Computed values

Q: What does r2SCAN meta-GGA give for BaCd2PAs (P4mm)?
A: The m_e* is 0.24 m0.

Q: What does RPBE give for TiSiO4 (Pnc2)?
A: The m_e* is 2.30 m0.

Task: estimate the LAK result for alpha-PbO2-type TiO2 (remark: doubtful).
Answer: m_e* 2.15 m0
In the lab, TiO2 (anatase, I41/amd) shows an electron mass of 1 m_e (single crystal).

Q: What does DFT (PBEsol) give for YNbO4 (P4/nbm, #125)?
A: The m_e* is 3.50 m0.